First-principles data

According to r²SCAN, a suspended 0.87 nm diameter [0001]-oriented nanowire of tantalum disilicide (TaSi$_2$) (P6$_2$22) (27 atoms per repeat, as Ta9Si18, 300 K, current along the wire) (remark: not checked against measurements; partly reconstructed from the ideal cut; magnetic here, unlike the bulk, perhaps spuriously) has a ballistic conductance for a Fermi level shift of -0.2 eV of 1.80 G₀, a ballistic conductance for a Fermi level shift of -0.1 eV of 1.88 G₀, a ballistic conductance for a Fermi level shift of +0.1 eV of 1.27 G₀ and a ballistic conductance for a Fermi level shift of +0.2 eV of 1.68 G₀.
According to RPBE on rescaled r2SCAN geometries, a suspended 0.64 nm diameter [110]-oriented nanowire of trimolybdenum silicide (Mo$_3$Si) (Pm$\bar{3}$n) (15 atoms per repeat, as Mo11Si4, 300 K, current along the wire) (remark: not checked against measurements; functionals differ widely on its moments; its moments gain little, and may vanish with more k-points) has a ballistic Landauer conductance of 1.62 G₀, a Sharvin conductance per unit area of 0.390 ×10¹⁵ S/m², a conductance per unit cross section relative to bulk in the ballistic limit of 0.511 and an electrical conductivity normalized to the bulk value for the same constant relaxation time of 0.125.
At the PBEsol on rescaled r2SCAN geometries level, a suspended 0.98 nm diameter [001]-oriented nanowire of ditantalum silicide (Ta$_2$Si) (I4/mcm) (24 atoms per repeat, as Ta16Si8, 300 K, current along the wire) (remark: not checked against measurements; partly reconstructed from the ideal cut; functionals differ widely on its moments; another spin state competes) shows a ballistic Landauer conductance of 2.99 G₀, a Sharvin conductance per unit area of 0.307 ×10¹⁵ S/m², a conductance per unit cross section relative to bulk in the ballistic limit of 0.612, an electrical conductivity normalized to the bulk value for the same constant relaxation time of 0.170 and a percentage of ballistic conductance carried by majority-spin electrons of 53 %.
According to RPBE on rescaled r2SCAN geometries, a suspended 0.94 nm diameter [111]-oriented nanowire of osmium monosilicide (OsSi) (Pm$\bar{3}$m) (28 atoms per repeat, as Os14Si14, 300 K, current along the wire) (remark: not checked against measurements) has a ballistic Landauer conductance of 6.89 G₀, a Sharvin conductance per unit area of 0.749 ×10¹⁵ S/m², a conductance per unit cross section relative to bulk in the ballistic limit of 1.51 and an electrical conductivity normalized to the bulk value for the same constant relaxation time of 0.441.